First-principles data

At the TASK level, V_O + N near the interface of a-HfO2 on a-In3GaZn2O8 (0.1 Å into the amorphous HfO2 from interface 1) (remark: one site in one model; includes a wider rearrangement of the stack; the same calculation in HSE06 missed its lab check) shows a (+5/+4) charge transition level above the VBM of amorphous In3GaZn2O8 of 0.71 eV and a (+5/+1) charge transition level above the VBM of amorphous In3GaZn2O8 of 0.56 eV.

According to DFT-r2SCAN, O vacancy in the vicinity of the a-In3GaZn2O8/a-Al2O3 interface (1.3 Å into the amorphous Al2O3 from interface 1) (remark: one site in one model; one charge is only metastable; the defect moves or rebonds away from this site; a lower state of another sort isn't counted; a lower structure may be missing; the same calculation in HSE06 missed its lab check) has a (+2/+1) charge transition level above the VBM of amorphous In3GaZn2O8 of 2.96 eV and a (+2/0) charge transition level above the VBM of amorphous In3GaZn2O8 of 2.37 eV.